RbC (space group P-62m)
functional: MGGAC
computed bandgap: 4.20 eV

Cu8PtNi (space group P4/m), +1.6% biaxial strain in the (001) plane, other dimensions held
functional: DFT-r2SCAN
computed bandgap: 0.00 eV